DFT results

Q: What does HSE06 on r2SCAN geometries give for an O atom (bonded to 3 Ga; 2.64 Å from the defect) at an O vacancy holding two H (charge +2; as one H on metal and a hydroxyl; the missing O was bonded to 3 Ga; nearest metals Ga at 1.7 Å, Ga at 2.1 Å, Ga at 2.9 Å, Ga at 3.3 Å and Ga at 3.4 Å) in amorphous form of Ga2O3 (remark: such values missed their lab check; a learned potential made the glass)?
A: The C_Q(¹⁷O) is 5.64 MHz.

Q: What does LAK on r2SCAN geometries give for an O atom (bonded to 1 In and 3 Ga; 3.13 Å from the defect) at an O vacancy holding one H (charge +1; as H on metal; the missing O was bonded to 3 Ga; nearest metals Ga at 1.9 Å, Ga at 2.3 Å, Ga at 2.7 Å, Ga at 2.9 Å and Ga at 2.9 Å) in amorphous In-Ga mixed oxide with a molar In-to-Ga ratio of 1:2 (remark: such values missed their lab check; a learned potential made the glass; the sign means little, as η is near 1)?
A: The C_Q(¹⁷O) is -3.06 MHz.

Task: estimate the r2SCAN with semicore states result for an O atom (bonded to 2 Ga and 1 Zn at 1.83 to 1.88 Å) in amorphous indium gallium zinc oxide with an atomic ratio of In:Ga:Zn = 1:4:1 (defect-free, melt-quenched sample 4) (remark: such values missed their lab check; a learned potential made the glass).
Answer: C_Q(¹⁷O) 4.89 MHz

Q: What does DFT-r2SCAN give for an O atom (bonded to 2 Ga and 1 Zn; 3.94 Å from the defect) at an O vacancy (charge +2; the missing O was bonded to 1 Ga and 3 Zn; nearest metals Zn at 2.3 Å, Zn at 2.8 Å, Zn at 3.3 Å, Zn at 3.3 Å and Zn at 3.6 Å) in amorphous Ga-Zn mixed oxide with a molar Ga-to-Zn ratio of 1:2 (remark: such values missed their lab check; a learned potential made the glass; includes a lasting rearrangement of the glass)?
A: The C_Q(¹⁷O) is 4.67 MHz and the electric-field-gradient (EFG) asymmetry η is 0.58.

Q: What does LAK on r2SCAN geometries give for an O atom (bonded to 1 In and 2 Ga; 3.83 Å from the defect) at interstitial H (charge -1; as H on metal; nearest metals In at 1.8 Å, Ga at 2.9 Å, Ga at 3.0 Å, Ga at 3.2 Å and Ga at 3.3 Å) in amorphous In-Ga mixed oxide with a molar In-to-Ga ratio of 1:1 (remark: such values missed their lab check; a learned potential made the glass; usually not the lowest form at this charge)?
A: The C_Q(¹⁷O) is 5.19 MHz.

Q: What does DFT-r2SCAN give for an O atom (bonded to 2 In, 1 Ga and 1 Zn; 2.45 Å from the defect) at an O vacancy with one H 2.6 Å away (charge -1; as H on metal; the missing O was bonded to 3 In; the metals nearest to the vacant site are In at 1.5 Å, In at 2.0 Å, In at 2.3 Å, Ga at 3.1 Å and Zn at 3.2 Å) in amorphous indium gallium zinc oxide with an atomic ratio of In:Ga:Zn = 2:3:1 (remark: such values missed their lab check; a learned potential made the glass; metals trap two of the electrons, and in HSE06 such forms are almost never as stable as charge +1)?
A: The C_Q(¹⁷O) is 3.98 MHz and the electric-field-gradient (EFG) asymmetry η is 0.63.

Task: estimate the DFT-r2SCAN result for an O atom (bonded to 1 In and 2 Ga; 2.86 Å from the defect) at an O vacancy (charge +2; the missing O was bonded to 2 In, 1 Ga and 1 Zn; nearest metals In at 2.5 Å, Zn at 2.5 Å, In at 2.6 Å, Ga at 3.1 Å and Ga at 3.1 Å) in amorphous In-Ga-Zn oxide (In:Ga:Zn = 3:2:1) (remark: such values missed their lab check; a learned potential made the glass; the sign means little, as η is near 1).
Answer: C_Q(¹⁷O) 4.67 MHz and electric-field-gradient (EFG) asymmetry η 0.90

Q: What does LAK on r2SCAN geometries give for an O atom (bonded to 4 In; 2.82 Å from the defect) at an O vacancy (charge +2; the missing O was bonded to 1 In and 3 Zn; nearest metals Zn at 2.2 Å, In at 2.2 Å, Zn at 2.3 Å, Zn at 2.3 Å and In at 2.8 Å) in amorphous indium gallium zinc oxide with an atomic ratio of In:Ga:Zn = 5:1:3 (remark: such values missed their lab check; a learned potential made the glass; the sign means little, as η is near 1)?
A: The C_Q(¹⁷O) is -2.17 MHz.